Computed values

At the r2SCAN+rVV10 level, TaSe$_{3}$ (#11) shows a wavelength (dip in reflectance) of 470 nm and a reflectance (dip in reflectance) of 29 %.

According to r2SCAN meta-GGA, AlTaTiC (#164) has a wavelength (dip in reflectance) of 500 nm and a reflectance (dip in reflectance) of 41 %.

At the r2SCAN meta-GGA level, Ag$_{2}$Mg$_{2}$Sc (#65) shows a wavelength (dip in reflectance) of 660 nm and a reflectance (dip in reflectance) of 56 %.

According to r2SCAN meta-GGA, Ga$_{3}$Hf (#221) has a wavelength (dip in reflectance) of 530 nm and a reflectance (dip in reflectance) of 55 %.